| crystal | space group | theory | result |
|---|---|---|---|
| Sm2SrS2F4 | C2/m | a learned potential, on a structure that the potential relaxed and DFT didn't | volume by a learned potential, on a structure that it relaxed and DFT didn't 17.05 Å³ per atom; formation energy by a learned potential, on a structure that it relaxed and DFT didn't -3.543 eV per atom; energy above rivals by a learned potential, on a structure that it relaxed and DFT didn't 97 meV per atom |
| Li3AgRe4O8F16 | Pmm2 | HSE06 | theoretical band gap 2.32 eV |
| GaAs, doped with 10^18 cm⁻³ Zn, grown at 400 °C with anion share 0.5 | - | VASP (PBEsol) | log10 of the holes per cm³ 17.95; log10 of the solubility per cm³ 20.11; supersaturation -0.572 eV |
| AlN: AlN with 1 Sc and 2 H added, and 1 Al removed, in charge state +2, structure a30952 | - | Our DFT code (PBEsol) | energy from the start 0.65 eV |